DFT results

crystal; symmetry; expt.; functional; remark; result
BaZnTi2N4; P-62c; -; r2SCAN meta-GGA; -; calculated band gap 2.24 eV
Be1 Co2 Ti1; P4/mmm, no. 123; -; r2SCAN meta-GGA; -; bulk modulus 169 GPa
L1₁-ordered PtCu; -; PtCu (hongshiite, R-3m): density = 15.63 g/cm³; r2SCAN meta-GGA; -; "density 15.77 g/cm³; energy above competing phases -24 meV/atom; cohesive energy 4.97 eV/atom; states at Fermi level 0.38 per eV per atom"
RhZn3As3; C2/m; -; r²SCAN+rVV10; -; net magnetic moment 0.00 μB per atom
O4 Se2 Sr1 V2; P-1, no. 2; -; r²SCAN+U; the magnetic order is undecided; net magnetic moment 0.19 μB per atom
Fe2 Ge2 La1; I4/mmm, no. 139; -; r2SCAN meta-GGA; -; net magnetic moment 1.09 μB per atom
ZnHfN; P1; -; r2SCAN meta-GGA; -; formation energy -1.23 eV per atom
CuCd4O5; C2/c; -; r²SCAN+U; -; "density 7.88 g/cm³; energy above competing phases 27 meV/atom"
CaMgO2 (calcium magnesium dioxide); Cmc21, no. 36; -; r2SCAN meta-GGA; -; calculated least direct gap 3.94 eV
Y2O2(CN2) (yttrium oxide carbodiimide); P-3m1, no. 164; -; the RPA on formation and cohesion (on r²SCAN's orbitals); -; "formation energy by the RPA -2.36 eV per atom; cohesive energy by the RPA 6.66 eV per atom"
Al1 Cr1 In1 Mn1 Ti4; P4/mmm, no. 123; -; PBEsol+DMFT at 600 K with a fixed double counting; -; magnetic ions' share of the states at the poorer edge of the gap by DMFT, taken as 0 if there is no gap or a wide band sets it 0.00 %
Al1 S4 Sc1 Se1 Zn2; R3m, no. 160; -; optB86b-vdW; -; net magnetic moment 0.00 μB per atom